DFT results

At the r2SCAN meta-GGA level, an extra Ru atom in amorphous SiBCN with 8% H (charge +1, Fermi level at mid-gap, mean over cells' lowest sites) (remark: not checked against measurements; the glass is a bond-switching model; the guest binds to a flaw of the glass in some cells; charge or spin leaves the guest in some cells; the glass settled further in some cells) shows an E_sol vs. bulk Ru of 1.47 eV and a solution energy (atomic Ru reference) of -4.80 eV.